Calculations on ZnTa2O6 (C2) with DFT-r2SCAN (remark: doubtful) yield a mean electron effective mass of 1.43 m_e.
Calculations on Al2Ga3N4Sb (Cm, monoclinic) with MACE-MPA-0 (machine-learned potential) yield a formation energy of -0.5 eV/atom.
Calculations on BST 50/50 (BaSrTi2O6) (R3m, rhombohedral) with DFT (LDA) yield a theoretical band gap of 2.1 eV. In the lab, Ba0.5Sr0.5TiO3 (alloy, Pm-3m) shows an optical gap of 3.96 eV (film).
Calculations on CaN2Ta (I41/amd, tetragonal) with DFT-PBEsol yield an elastic constant C33 of 480.3 GPa, an elastic constant C44 of 82.12 GPa, a Poisson's ratio (Hill average) of 0.249, a longitudinal speed of sound in a polycrystal of 6.543 km/s, a transverse speed of sound in a polycrystal of 3.782 km/s and an elastic Debye temperature of 551.5 K.
With MACE-MPA-0 (machine-learned potential), we obtain for Au4CdHf (C2/m, monoclinic) (remark: without LO-TO splitting) a highest zone-center phonon frequency of 149 cm-1.
Calculations on IrMnZn4 (C2/m, monoclinic) with DFT-r2SCAN yield a volume of 14 Å³/atom.
Calculations on Cu2GeO4Sr (P3221, trigonal) with MACE-MPA-0+D3(BJ) (machine-learned potential) yield a shear modulus (Hill average) of 34.32 GPa, a Young's modulus (Hill average) of 89.28 GPa, an elastic constant C11 of 116.9 GPa, an elastic constant C12 of 51.35 GPa, an elastic constant C13 of 54.93 GPa and an elastic constant C33 of 115.4 GPa.
Calculations on Pb4SSe2Te (F222, orthorhombic) with MN12-SX yield a theoretical band gap of 0.9 eV.